Computed values

[HSE06-D3(BJ)//r2SCAN+rVV10] bare a-HfO₂, tricarbonyl(trimethylenemethane)ruthenium adsorbed on a full inhibitor layer of aniline (bound by aniline → C6H6N* + H*; 1.7 per nm²), less one molecule per cell,, 1.19 nm² cell (remark: not checked against measurements; one patch of a glass that a learned potential made; the reference layer relaxed to a lower form): adsorption energy of the intact molecule, negative when bound = -1.14 eV